1. hexagonal InGaO$_{3}$ [P6$_{3}$/mmc], Cl at the O position (Cl$_\text{O}$), Wyckoff 4f, x = 1/3, y = 2/3, z = 0.09: r2SCAN with HSE06 band edges trap level E$_{t}$ − E$_{v}$ (+/0) 3.25 eV, trap depth E$_{c}$ − E$_{t}$ (+/0) 0.02 eV
2. Ca$_{3}$AsN [Pnma], Se at the As position (Se$_\text{As}$): r2SCAN with HSE06 band edges (remark: further charges may be stable) trap level E$_{t}$ − E$_{v}$ (+/0) 1.69 eV, trap depth E$_{c}$ − E$_{t}$ (+/0) 0.01 eV
3. 4H-silicon carbide [P6$_{3}$mc], P interstitial (P$_\text{i}$): r2SCAN with HSE06 band edges (remark: further charges may be stable) trap level E$_{t}$ − E$_{v}$ (3+/+) 1.10 eV, trap depth E$_{c}$ − E$_{t}$ (3+/+) 2.04 eV, trap level E$_{t}$ − E$_{v}$ (+/-) 2.29 eV, trap depth E$_{c}$ − E$_{t}$ (+/-) 0.85 eV
4. Mg$_{2}$HgCdS$_{4}$ [I$\bar{4}$2m], Sm at the Hg position (Sm$_\text{Hg}$): HSE06 (remark: 4f levels left out) trap level E$_{t}$ − E$_{v}$ (+/0) 2.55 eV, trap depth E$_{c}$ − E$_{t}$ (+/0) 0.04 eV
5. rutile GeO2 [P42/mnm], Si on Ge's site next to a vacancy of Ge: PBE0 (remark: Si_Ge–v_Ge(-4) may not be converged; Si_Ge–v_Ge can rearrange into a lower defect) trap level E$_{t}$ − E$_{v}$ (3-/4-) 2.51 eV
6. GaAs (gallium arsenide), Ru interstitial (Ru$_\text{i}$): DD-RSH-CAM trap level E$_{t}$ − E$_{v}$ (2+/+) 0.26 eV, trap depth E$_{c}$ − E$_{t}$ (2+/+) 1.27 eV
7. Mg$_{2}$CdSe$_{3}$ [Cc], missing Se atom (v$_\text{Se}$), Wyckoff site 4a, x = 0.37, y = 0.09, z = 0.12: DD-RSH-CAM trap level E$_{t}$ − E$_{v}$ (2+/0) 2.16 eV, trap depth E$_{c}$ − E$_{t}$ (2+/0) 1.51 eV
8. SrLaSbTe [R3m], F on Te's site: HSE06 trap level E$_{t}$ − E$_{v}$ (+/0) 0.90 eV, trap depth E$_{c}$ − E$_{t}$ (+/0) 0.01 eV
9. orthorhombic magnesium silicon nitride, Li at the Mg position (Li$_\text{Mg}$): DD-RSH-CAM (remark: further charges may be stable) trap level E$_{t}$ − E$_{v}$ (0/-) 1.47 eV, trap depth E$_{c}$ − E$_{t}$ (0/-) 4.98 eV
10. Rb3Pr3P4S16 [P-1], Pr vacancy, site 2i at 0.25 0.47 1.0: HSE06 (remark: 4f levels left out) trap level E$_{t}$ − E$_{v}$ (+/-) 1.15 eV, trap depth E$_{c}$ − E$_{t}$ (+/-) 2.12 eV, trap level E$_{t}$ − E$_{v}$ (-/3-) 1.94 eV, trap depth E$_{c}$ − E$_{t}$ (-/3-) 1.33 eV
11. Cu$_{3}$VSe$_{4}$ (copper vanadium selenide) [P$\bar{4}$3m], missing vanadium atom (Va$_\text{V}$): HSE06 (remark: further charges may be stable) trap level E$_{t}$ − E$_{v}$ (0/-) 0.50 eV, trap depth E$_{c}$ − E$_{t}$ (0/-) 1.23 eV, trap level E$_{t}$ − E$_{v}$ (-/2-) 1.02 eV, trap depth E$_{c}$ − E$_{t}$ (-/2-) 0.71 eV, trap level E$_{t}$ − E$_{v}$ (2-/3-) 1.62 eV, trap depth E$_{c}$ − E$_{t}$ (2-/3-) 0.11 eV
12. RbYS$_{2}$ [R$\bar{3}$m], S self-interstitial (S$_\text{i}$): r2SCAN+rVV10 with HSE06 band edges trap level E$_{t}$ − E$_{v}$ (2+/+) 0.45 eV, trap depth E$_{c}$ − E$_{t}$ (2+/+) 2.82 eV, trap level E$_{t}$ − E$_{v}$ (+/0) 0.48 eV, trap depth E$_{c}$ − E$_{t}$ (+/0) 2.79 eV, trap level E$_{t}$ − E$_{v}$ (0/2-) 3.09 eV, trap depth E$_{c}$ − E$_{t}$ (0/2-) 0.18 eV
13. Li7NbO6 [R3], Ti on Nb's site: HSE06 (remark: The perfect crystal gains by a distortion that a defect or a carrier set off in another calculation, so it is probably unstable at 0 K, and these numbers are for the undistorted form) trap level E$_{t}$ − E$_{v}$ (0/-) 1.16 eV, trap depth E$_{c}$ − E$_{t}$ (0/-) 4.20 eV
14. Ca5Sn2As6 [Pbam], C on As's site, site 4g at 0.13 0.8 0: HSE06 trap level E$_{t}$ − E$_{v}$ (0/-) 0.01 eV, trap depth E$_{c}$ − E$_{t}$ (0/-) 0.79 eV
15. zircon-type ScAsO4 [I41/amd], interstitial H: DD-RSH-CAM trap level E$_{t}$ − E$_{v}$ (+/-) 5.71 eV, trap depth E$_{c}$ − E$_{t}$ (+/-) 1.98 eV
16. monoclinic zirconia [P2$_{1}$/c], vacancy–Ta complex (v$_\text{Zr}$–Ta$_\text{Zr}$): PBE0 (remark: the host may rearrange around Ta_Zr–v_Zr(0)) trap level E$_{t}$ − E$_{v}$ (0/3-) 2.21 eV
17. low quartz (silica), Mg–As complex (Mg$_\text{Si}$–As$_\text{Si}$): r²SCAN (remark: the host may rearrange around As_Si–Mg_Si(+2); the host may rearrange around As_Si–Mg_Si(+1)) trap level E$_{t}$ − E$_{v}$ (2+/+) -0.46 eV
18. WMoSe$_{4}$ [Cmm2], missing Se atom (v$_\text{Se}$), 4e site (0, 0.12, 0.33): r2SCAN+rVV10 with HSE06 band edges trap level E$_{t}$ − E$_{v}$ (0/-) 0.93 eV, trap depth E$_{c}$ − E$_{t}$ (0/-) 0.57 eV
19. CdAlSbS [R3m], S antisite on the Sb site (S$_\text{Sb}$): HSE06 trap level E$_{t}$ − E$_{v}$ (+/0) 1.02 eV, trap depth E$_{c}$ − E$_{t}$ (+/0) 0.02 eV
20. baddeleyite titanium dioxide, O self-interstitial (O$_\text{i}$): r2SCAN with HSE06 band edges trap level E$_{t}$ − E$_{v}$ (2+/+) 0.85 eV, trap depth E$_{c}$ − E$_{t}$ (2+/+) 2.99 eV, trap level E$_{t}$ − E$_{v}$ (+/0) 1.26 eV, trap depth E$_{c}$ − E$_{t}$ (+/0) 2.57 eV, trap level E$_{t}$ − E$_{v}$ (0/2-) 2.12 eV, trap depth E$_{c}$ − E$_{t}$ (0/2-) 1.71 eV
21. brannerite-type ZnV2O6 [C2/m], interstitial V: DD-RSH-CAM (remark: further charges may be stable) trap level E$_{t}$ − E$_{v}$ (2+/+) 3.63 eV, trap depth E$_{c}$ − E$_{t}$ (2+/+) 1.24 eV
22. PdSeO$_{3}$ (palladium selenite) [C2/m], missing Pd atom (v$_\text{Pd}$): r2SCAN+rVV10 with HSE06 band edges trap level E$_{t}$ − E$_{v}$ (0/-) 0.43 eV, trap depth E$_{c}$ − E$_{t}$ (0/-) 1.76 eV, trap level E$_{t}$ − E$_{v}$ (-/2-) 0.57 eV, trap depth E$_{c}$ − E$_{t}$ (-/2-) 1.62 eV
23. Cd2Si2AsP3 [C2], Al on Si's site: r2SCAN with HSE06 band edges trap level E$_{t}$ − E$_{v}$ (0/-) 0.03 eV, trap depth E$_{c}$ − E$_{t}$ (0/-) 1.88 eV
24. Mo$_{2}$SeS$_{3}$ [P3m1], S antisite on the Mo site (S$_\text{Mo}$), Wyckoff site 1a, x = 0, y = 0, z = 0: HSE06 (remark: further charges may be stable) trap level E$_{t}$ − E$_{v}$ (0/-) 0.73 eV, trap depth E$_{c}$ − E$_{t}$ (0/-) 0.44 eV
25. Mg$_{2}$InPN$_{4}$ [Pmn2$_{1}$], Zn at the In position (Zn$_\text{In}$): HSE06 (remark: further charges may be stable) trap level E$_{t}$ − E$_{v}$ (0/-) 0.53 eV, trap depth E$_{c}$ − E$_{t}$ (0/-) 2.68 eV
26. InAsS$_{4}$ [I$\bar{4}$], missing S atom (v$_\text{S}$): HSE06 trap level E$_{t}$ − E$_{v}$ (2+/+) 0.59 eV, trap depth E$_{c}$ − E$_{t}$ (2+/+) 2.35 eV, trap level E$_{t}$ − E$_{v}$ (+/0) 0.67 eV, trap depth E$_{c}$ − E$_{t}$ (+/0) 2.27 eV, trap level E$_{t}$ − E$_{v}$ (0/-) 2.30 eV, trap depth E$_{c}$ − E$_{t}$ (0/-) 0.64 eV
27. SrCaSn [Pnma], missing Ca atom (v$_\text{Ca}$): r2SCAN with HSE06 band edges trap level E$_{t}$ − E$_{v}$ (0/-) 0.01 eV, trap depth E$_{c}$ − E$_{t}$ (0/-) 0.66 eV, trap level E$_{t}$ − E$_{v}$ (-/2-) 0.05 eV, trap depth E$_{c}$ − E$_{t}$ (-/2-) 0.62 eV
28. Cu$_{2}$Al$_{2}$Te$_{3}$Se [C2], missing Cu atom (v$_\text{Cu}$): r2SCAN+rVV10 with HSE06 band edges trap level E$_{t}$ − E$_{v}$ (0/-) 0.06 eV, trap depth E$_{c}$ − E$_{t}$ (0/-) 1.99 eV
29. zinc-blende InP [F-43m], In vacancy: r2SCAN+rVV10 with HSE06 band edges (remark: further charges may be stable) trap level E$_{t}$ − E$_{v}$ (+/3-) 1.03 eV, trap depth E$_{c}$ − E$_{t}$ (+/3-) 0.39 eV
30. HgCd$_{3}$Te$_{4}$ [P$\bar{4}$3m], missing Te atom (v$_\text{Te}$): HSE06 (remark: further charges may be stable) trap level E$_{t}$ − E$_{v}$ (2+/0) 0.78 eV, trap depth E$_{c}$ − E$_{t}$ (2+/0) 0.34 eV
31. bridgmanite (magnesium metasilicate), missing Mg atom (v$_\text{Mg}$): HSE06 (remark: further charges may be stable) trap level E$_{t}$ − E$_{v}$ (3+/2+) 0.11 eV, trap depth E$_{c}$ − E$_{t}$ (3+/2+) 7.82 eV, trap level E$_{t}$ − E$_{v}$ (2+/2-) 1.35 eV, trap depth E$_{c}$ − E$_{t}$ (2+/2-) 6.59 eV
32. MgHg$_{2}$Te$_{3}$ [Cc], missing Hg atom (v$_\text{Hg}$), Wyckoff site 4a, x = 0.0, y = 0.42, z = 1.0: HSE06 (remark: further charges may be stable) trap level E$_{t}$ − E$_{v}$ (2+/0) 0.19 eV, trap depth E$_{c}$ − E$_{t}$ (2+/0) 0.87 eV, trap level E$_{t}$ − E$_{v}$ (0/2-) 0.47 eV, trap depth E$_{c}$ − E$_{t}$ (0/2-) 0.58 eV